First-principles data

transition-state theory on r2SCAN+rVV10 run on OH-terminated amorphous SiO2 (4.1 OH nm⁻²), reaction OH* + toluidine → C7H8N* + H2O (toluidine = p-toluidine), 1.45 nm² cell, gas at 10 Pa (remark: not checked against measurements; one patch of a glass that a learned potential made; the slab has a lower form) finished: −kB d ln k_des/d(1/T) of the gaseous product at 250 °C = 0.43 eV, log10 of the attempt frequency for desorption of the volatile product in s⁻¹ at 250 °C = 15.6, log10 of the desorption rate constant of the gaseous product in s⁻¹ at 250 °C = 11.5